DFT results

- C26H28CdN4O8 in #2: r2SCAN+rVV10 shifted to the HSE06 gap refractive index at long wavelengths 1.75, electronic permittivity 3.05, refractive index at 589 nm 1.79, birefringence at long wavelengths 0.285, birefringence at 589 nm 0.326, Abbe number 22